First-principles data

formula & space group & system & method & static k value \\
\hline
GaPSSe3 & P1 & +1% biaxial strain in the (001) plane & DFT-PBEsol & 10.5 \\